Simulation summary

Zr4PdAg (Cmmm) / PBEsol / bulk modulus B0: 124 GPa
LiSbSe₂ (R-3m, #166) / SCAN0 / calculated energy gap: 1.70 eV